Computed values

[r²SCAN] molybdenum hemicarbide in No. 60, Fe_i diffusion, setting with a shortest and b longest (remark: not checked against measurements): migration barrier (within the (010) plane) = 0.90 eV, migration barrier (in all three dimensions) = 1.06 eV, solution energy at the highest saddle (against bulk Fe) = 4.89 eV
[GGA-PBEsol] cubic boron monoarsenide, diffusion of B-site Ge via B vacancies, path: the lowest for long-range travel, charge -2 (remark: not checked against measurements): migration barrier = 3.50 eV, migration volume (positive if pressure raises the barrier) = 2.4 Å³, slope of the migration barrier with tensile biaxial strain in the (001) plane (minimum over orientations) = -101 meV/%, slope of the migration barrier with tensile biaxial strain in the (001) plane (maximum over orientations) = 58 meV/%, slope of the migration barrier with tensile strain under uniaxial stress along [110] (minimum over orientations) = -58 meV/%, slope of the migration barrier with tensile strain under uniaxial stress along [110] (maximum over orientations) = 48 meV/%
[HSE] zinc-blende InP in F-43m, Al migration by the interstitial mechanism, path: the lowest for long-range travel, charge +1: migration barrier = 0.89 eV
[optB86b-vdW on r2SCAN geometries] vanadium aluminium carbide in No. 194, Ir_i diffusion (remark: not checked against measurements): migration barrier (within the (001) plane) = 0.18 eV, upper bound on the migration barrier (in all three dimensions) = 5.90 eV, solution energy at the highest saddle (against bulk Ir) = 2.43 eV
[RPBE on r2SCAN geometries] Au in Fm-3m, La migration by the vacancy mechanism, on Au's site, paired with a vacancy of Au (remark: not checked against measurements): migration barrier (in all three dimensions) = 0.31 eV, top of the highest hop in which the guest moves (above the lowest guest-vacancy pair) = 0.17 eV, solute-vacancy binding energy (positive if they attract) = 0.29 eV
[GGA-PBEsol] diffusion of the interstitial N along the Σ5 (310)[001] symmetric tilt grain boundary in fluorite NiSi2 (remark: not checked against measurements): migration barrier (along [001]) = 1.40 eV, migration barrier (along [1-30]) = 1.68 eV, migration barrier in the easiest direction minus the bulk's = 1.05 eV, migration barrier in the easiest direction minus the bulk's, plus the segregation energy = -0.72 eV
[PBEsol on r2SCAN geometries] niobium(III) nitride in No. 187, Sb_i diffusion (remark: not checked against measurements; a lower path may be missing): migration barrier (within the (001) plane) = 3.89 eV, upper bound on the migration barrier (in all three dimensions) = 4.15 eV, solution energy at the highest saddle (against bulk Sb) = 17.10 eV, migration barrier as a true interstitial, never resting on a host atom's site = 2.41 eV
[GGA-PBEsol] grain-boundary diffusion of interstitial B along the Σ3 (111)[1-10] STGB of CsCl-type RhAl (remark: not checked against measurements): migration barrier (along [1-10]) = 1.63 eV, migration barrier (along [11-2]) = 1.63 eV, migration barrier in the easiest direction minus the bulk's = 1.07 eV, migration barrier in the easiest direction minus the bulk's, plus the segregation energy = -2.25 eV
[r²SCAN] diffusion of the interstitial H along the coincidence interface of NiAl(110) with Si-terminated 3C-SiC(111), 10:14 supercell match, relative rotation 10.9°, with the strain (1.4% and -0.6%) applied to SiC (remark: this method missed its lab check; an idealized interface): migration barrier (along [001]) = 0.67 eV, migration barrier (along [1-10]) = 0.73 eV, migration barrier in the easiest direction minus the bulk's = 0.12 eV, migration barrier in the easiest direction minus the bulk's, plus the segregation energy = -0.52 eV
[RPBE on r2SCAN geometries] Ta4N3 in No. 139, Cr_i diffusion, rock-salt (B1) derivative with ordered vacancies (remark: not checked against measurements; a lower path may be missing): migration barrier (in all three dimensions) = 2.24 eV, solution energy at the highest saddle (against bulk Cr) = 8.00 eV
[GGA-PBEsol] sinoite (disilicon dinitride oxide), Cr_i diffusion, path: the lowest for long-range travel along one line, charge +2 (remark: not checked against measurements): migration barrier = 0.35 eV
[RPBE on r2SCAN geometries] TaTiN2 in No. 141, Mg_i diffusion, ordered alloy (remark: not checked against measurements; a lower, disordered structure isn't counted): migration barrier (along [010]) = 1.35 eV, migration barrier (in all three dimensions) = 1.51 eV, solution energy at the highest saddle (against bulk Mg) = 8.84 eV, energy of the true interstitial above the lowest form, where it takes a host atom's site = 0.88 eV, migration barrier as a true interstitial, never resting on a host atom's site = 0.63 eV